When an ordered alloy with Li on 1 of 16 Ru sites in Ru (P63/mmc) (neutral Ru15Li cell of symmetry P-6m2) is calculated with r2SCAN, the average lattice constant a (per host unit cell) is 2.700 angstrom and the average lattice constant ⟨c⟩ in terms of the host cell is 4.246 angstrom.